We ran r2SCAN with HSE06 band edges on chlorine replacing oxygen in Ge(SeO₃)₂ [No. 14] (4e position (0.29, 0.71, 0.59), grown under conditions most conducive to this defect) and found that its defect formation energy with EF halfway between the VBM and CBM is 2.48 eV. When fluorine replacing selenium in BaAg₂SnSe₄ [No. 23] (in the growth regime where the defect forms most readily) is calculated with r2SCAN+rVV10 with HSE06 band edges, the defect formation energy with EF halfway between the VBM and CBM is 1.58 eV.